Simulation summary

SnRh2Sc3 (P4/mmm, no. 123) by r²SCAN -> cell parameter a 3.169 angstrom, c 11.21 angstrom, calculated density 6.777 g/cm3, avg. NN distance r_NN 2.842 angstrom, Rh–neighbour distance averaged over the 13 closest atoms 2.949 angstrom
AlNb2Zr (P4/mmm, no. 123), In_Al defect, substituted fraction x = 1/8 by r²SCAN -> cell parameter a 4.035 angstrom, c 4.613 angstrom, average distance from the impurity site to the 12 nearest atoms 3.037 angstrom, relative change in mean atomic volume 0.815 %
Mo3V3Sb2 (R32, no. 155) by r²SCAN -> cell parameter a 7.067 angstrom, c 8.635 angstrom, calculated density 9.126 g/cm3, avg. NN distance r_NN 2.561 angstrom, smallest interatomic separation 2.497 angstrom
Zn2MgO3 (P-3m1, no. 164) by HSE -> cell parameter a 3.008 angstrom, c 7.351 angstrom, calculated density 5.854 g/cm3, avg. NN distance r_NN 2.118 angstrom, smallest interatomic separation 2.103 angstrom
Al3B3N5P (Cm) by HSE06+D3 -> cell parameter a 14.07 angstrom, unit-cell parameter b 2.940 angstrom, c 7.019 angstrom
Al2Ga3P4As (Cm) by r²SCAN -> cell parameter a 6.737 angstrom, unit-cell parameter b 3.891 angstrom, c 16.04 angstrom, calculated density 3.686 g/cm3, avg. NN distance r_NN 2.370 angstrom, Ga–neighbour distance averaged over the 4 closest atoms 2.379 angstrom
ZrHfCS (P-6m2, no. 187) by r²SCAN -> cell parameter a 3.404 angstrom, c 12.11 angstrom
ScRh2Si2 (I4/mmm), Ag substituting for Rh, 1 in 10 by r²SCAN -> cell parameter a 3.977 angstrom, c 9.850 angstrom, average distance from the impurity site to the 4 nearest atoms 2.484 angstrom, relative change in mean atomic volume 1.067 %
Ge2Sb2SeTe4 (Cm, no. 8), Pb_Sb defect (next to 2 Se and 4 Te), substituted fraction x = 1/8 by r²SCAN -> cell parameter a 13.49 angstrom, unit-cell parameter b 5.975 angstrom, c 9.503 angstrom, average distance from the impurity site to the 6 nearest atoms 3.169 angstrom, relative change in mean atomic volume 1.014 %
BeSe8 (P1, no. 1), intermediate pair by rev-vdW-DF2 -> cell parameter a 6.860 angstrom, unit-cell parameter b 7.259 angstrom, c 9.818 angstrom, minimum Be–Be separation 3.376 angstrom
VMo6 (R-3m) by r²SCAN -> cell parameter a 4.421 angstrom, c 18.95 angstrom
ordered Sn0.25Si0.25Ge0.5 (P1, no. 1), Sb_Ge defect (site 8 of 8), substituted fraction x = 1/16 by r²SCAN -> cell parameter a 4.154 angstrom, unit-cell parameter b 7.246 angstrom, c 13.65 angstrom, average distance from the impurity site to the 4 nearest atoms 2.749 angstrom, relative change in mean atomic volume 2.274 %
Hf3Co2Au3 (P-62m) by r²SCAN -> cell parameter a 6.973 angstrom, c 3.187 angstrom, calculated density 15.39 g/cm3, avg. NN distance r_NN 2.669 angstrom, smallest interatomic separation 2.626 angstrom
AlMo4W (P-1, no. 2) by r²SCAN -> cell parameter a 3.145 angstrom, unit-cell parameter b 5.190 angstrom, c 6.315 angstrom, calculated density 10.62 g/cm3, avg. NN distance r_NN 2.688 angstrom, Al–neighbour distance averaged over the 14 closest atoms 2.914 angstrom
ordered Sn0.75Ge0.25O2 (C222, no. 21), In_Sn defect (site 2 of 2), substituted fraction x = 1/9 by r²SCAN -> cell parameter a 5.570 angstrom, unit-cell parameter b 9.890 angstrom, c 5.589 angstrom, average distance from the impurity site to the 6 nearest atoms 2.129 angstrom, relative change in mean atomic volume 0.680 %
Sn2Si7C (R3m, no. 160), O_C defect, substituted fraction x = 1/4 by r²SCAN -> cell parameter a 3.886 angstrom, c 47.57 angstrom, mean separation between the doped site and its nearest neighbour (NN) 1.704 angstrom, relative change in mean atomic volume 0.786 %
InGa3P4 (P-4m2) by HSE -> cell parameter a 3.931 angstrom, c 11.21 angstrom
AlFeMnMo (P4mm, no. 99), Ti_Mn defect, substituted fraction x = 1/8 by r²SCAN -> cell parameter a 2.956 angstrom, c 5.785 angstrom, average distance from the impurity site to the 14 nearest atoms 2.750 angstrom, relative change in mean atomic volume 1.652 %
ordered AlP0.8Sb0.2 (I-4, no. 82), S_P defect, substituted fraction x = 1/16 by r²SCAN -> cell parameter a 8.850 angstrom, c 5.611 angstrom, average distance from the impurity site to the 4 nearest atoms 2.450 angstrom, relative change in mean atomic volume -0.403 %
PbSe2 (I4/mcm, no. 140), Sn_Se defect, x_Sn = 6.25% by r²SCAN -> cell parameter a 6.512 angstrom, c 7.803 angstrom, mean separation between the doped site and its nearest neighbour (NN) 2.574 angstrom, relative change in mean atomic volume 1.048 %
In7Te10 (R32, no. 155), Bi_In defect (site 3 of 3), substituted fraction x = 1/14 by HSE -> cell parameter a 15.30 angstrom, c 19.47 angstrom, average distance from the impurity site to the 4 nearest atoms 3.073 angstrom, relative change in mean atomic volume 1.711 %
CoMnCrSi (F-43m, no. 216) by r²SCAN (remark: doubtful: the cell may not be fully relaxed) -> cell parameter a 5.721 angstrom
RbLaTl2I6 (R3) by r²SCAN -> cell parameter a 8.785 angstrom, c 22.86 angstrom
CaCuBi (Pnma) by GGA-PBEsol -> cell parameter a 7.602 angstrom, unit-cell parameter b 4.616 angstrom, c 7.874 angstrom, calculated density 7.514 g/cm3, avg. NN distance r_NN 2.836 angstrom, smallest interatomic separation 2.700 angstrom